DFT results

r2SCAN predicts that a Zn atom (bonded to 4 O; 3.35 Å from the defect) at interstitial H (charge -1; as a hydroxyl; nearest metals Ga at 2.5 Å, Zn at 2.5 Å, Ga at 2.6 Å, In at 3.0 Å and Zn at 3.4 Å) in In-Ga-Zn oxide (amorphous, 1:3:2 metal atomic ratio) (remark: such values missed their lab check; a learned potential made the glass; metals trap two of the electrons, and in HSE06 such forms are almost never as stable as charge +1) has a ⁶⁷Zn NMR quadrupolar coupling parameter C_Q of -9.0 MHz and an electric-field-gradient (EFG) asymmetry η of 0.80. LAK on r2SCAN geometries predicts that a Zn atom (bonded to 4 O; 3.58 Å from the defect) at an O vacancy holding one H (charge -1; as H on metal; the missing O was bonded to 2 Ga and 1 Zn; nearest metals Ga at 1.6 Å, Zn at 1.6 Å, Ga at 1.9 Å, Zn at 3.6 Å and Ga at 3.8 Å) in amorphous InGaZnO4 (remark: such values missed their lab check; a learned potential made the glass; metals trap two of the electrons, and in HSE06 such forms are almost never as stable as charge +1; includes a lasting rearrangement of the glass) has a ⁶⁷Zn NMR quadrupolar coupling parameter C_Q of 27.7 MHz.